According to r²SCAN with HSE06 band edges, Ti/InGaP2(110) (remark: this method failed a lab check: a barrier's change between two contacts on one III–V crystal; this method failed a lab check: a barrier's change between two nitrides or other such compounds on Si or Ge) has an electron barrier of 0.859 eV and a hole barrier of 0.874 eV.
At the r²SCAN+rVV10 with HSE06 band edges level, a ZrSi(111) contact on YF3(010) (remark: this method failed a lab check: a barrier's change between two metals on one substrate) shows an electron barrier of 3.15 eV and a hole barrier of 7.16 eV.
At the r²SCAN+rVV10 with HSE06 band edges level, a K(111) contact on Y3TaO7(110) (remark: this method failed a lab check: a barrier's change between two metals on one substrate) shows an electron barrier of 0.640 eV and a hole barrier of 4.43 eV.
At the r²SCAN+rVV10 with HSE06 band edges level, Cu(111)/Pb-terminated PbTiO3(100) shows an electron barrier of 1.22 eV.
At the r²SCAN+rVV10 with HSE06 band edges level, Pm-3m ThTe(111) on Fm-3m K2S(111) (remark: this method failed a lab check: a barrier's change between two metals on one substrate) shows an electron barrier of -0.145 eV and a hole barrier of 3.50 eV.
At the r²SCAN+rVV10 with HSE06 band edges level, Ir(001)/CaO(001) shows an electron barrier of 2.68 eV.
According to r²SCAN+rVV10 with HSE06 band edges, a Hf3Te2(001) contact on CaO(100) (remark: this method failed a lab check: a barrier's change between two metals on one substrate) has an electron barrier of 3.97 eV and a hole barrier of 1.34 eV.
According to r²SCAN+rVV10 with HSE06 band edges, PtTe/HfS2 monolayer (remark: this method failed a lab check: a barrier's change between two contacts, against spectra) has an electron barrier of 0.289 eV and a hole barrier of 1.76 eV.
According to r²SCAN+rVV10 with HSE06 band edges, an Au(100) contact on AgLaOS(001), lattice match 2 (remark: this method failed a lab check: a barrier's change between two metals on one substrate) has an electron barrier of 1.89 eV and a hole barrier of 0.505 eV.
At the r²SCAN+rVV10 with HSE06 band edges level, a TiSi2(010) [Cmcm] contact on TbN(100), lattice match 2 (remark: this method failed a lab check: a barrier's change between two metals on one substrate; 4f levels left out) shows an electron barrier of -0.249 eV and a hole barrier of 0.978 eV.
According to r²SCAN+rVV10 with HSE06 band edges, a VIr3(110) contact on FeAs2(010), lattice match 2 (remark: this method failed a lab check: a barrier's change between two metals on one substrate) has an electron barrier of 0.394 eV and a hole barrier of 0.930 eV.
According to r²SCAN with hybrid band edges, the interface between Al0.8Si0.2O1.37N0.15 and GaN (remark: a learned potential made the glass; this method failed a lab check: barrier for electrons) has an electron barrier of 2.95 eV.
At the r²SCAN+rVV10 with HSE06 band edges level, VS2/PdS2 monolayer (remark: this method failed a lab check: a barrier's change between two contacts, against spectra) shows an electron barrier of 1.47 eV and a hole barrier of 0.766 eV.
According to r²SCAN with HSE06 band edges, Gd/GaAs(110) (remark: this method failed a lab check: a barrier's change between two contacts on one III–V crystal; this method failed a lab check: a barrier's change between two nitrides or other such compounds on Si or Ge; 4f levels left out) has an electron barrier of 0.482 eV and a hole barrier of 0.744 eV. In experiments on Gd on GaAs, the Schottky barrier for electrons is 0.75 eV (film, 1e+16 carriers per cm³, MOCVD-grown GaAs, metal deposited in UHV, I-V).
According to r²SCAN+rVV10 with HSE06 band edges, WSi2(110)/WS2 monolayer (remark: this method failed a lab check: a barrier's change between two contacts, against spectra) has an electron barrier of 0.525 eV and a hole barrier of 1.54 eV.
At the r²SCAN+rVV10 with HSE06 band edges level, P63/mmc Mg(0001) on R3m BaTiO3(11-20) (remark: this method failed a lab check: a barrier's change between two metals on one substrate) shows an electron barrier of 0.212 eV and a hole barrier of 3.45 eV.
At the r²SCAN+rVV10 with HSE06 band edges level, a hexagonal NbN(10-10) contact on AgIn5Se8(001) (remark: this method failed a lab check: a barrier's change between two metals on one substrate) shows an electron barrier of 0.717 eV and a hole barrier of 0.464 eV.
At the r²SCAN with HSE06 band edges level, Ti5Si3/GaAs(100) (remark: this method failed a lab check: a barrier's change between two contacts on one III–V crystal; this method failed a lab check: a barrier's change between two nitrides or other such compounds on Si or Ge) shows an electron barrier of 0.750 eV and a hole barrier of 0.475 eV.
According to r²SCAN+rVV10 with HSE06 band edges, P4/nmm CuMnAs(001) on I-42d CuInTe2(001) (remark: this method failed a lab check: a barrier's change between two metals on one substrate) has an electron barrier of 0.629 eV and a hole barrier of 0.202 eV.
At the r²SCAN with HSE06 band edges level, Be/ZnSe(001) (remark: this method failed a lab check: a barrier's change between two contacts on one III–V crystal; this method failed a lab check: a barrier's change between two nitrides or other such compounds on Si or Ge) shows an electron barrier of 0.875 eV and a hole barrier of 1.42 eV.
According to r²SCAN+rVV10 with HSE06 band edges, Im-3m Ta(110) on R3c ZnSnO3(11-20) (remark: this method failed a lab check: a barrier's change between two metals on one substrate) has an electron barrier of -0.346 eV and a hole barrier of 3.49 eV.
According to r²SCAN+rVV10 with HSE06 band edges, Re(0001)/WS2 monolayer (remark: this method failed a lab check: a barrier's change between two contacts, against spectra) has an electron barrier of 0.639 eV and a hole barrier of 1.43 eV.
At the r²SCAN+rVV10 with HSE06 band edges level, a Cu(100) contact on ZnSiN2(100), lattice match 2 (remark: this method failed a lab check: a barrier's change between two metals on one substrate) shows an electron barrier of 2.53 eV and a hole barrier of 2.35 eV.
At the r²SCAN+rVV10 with HSE06 band edges level, Al(100)/WSSe monolayer (S side down) (remark: this method failed a lab check: a barrier's change between two contacts, against spectra) shows an electron barrier of 0.501 eV and a hole barrier of 1.43 eV.